Computed values

Crystal	Symmetry	System	Functional	Lowest optical phonon at the zone centre (negative if imaginary) [cm⁻¹]
La₂BiO₂	#139	+3.38% [001]/[100] shear strain	DFT (PBEsol)	59.06